Task: estimate the DFT (PBEsol) result for Ir2RuW in Cmcm, #63.
Answer: lowest Γ-point phonon frequency excluding acoustic modes (imaginary reported as negative) 106.3 cm-1, λ 0.258 and electronic mean free path at T = 300 K 14.18 nm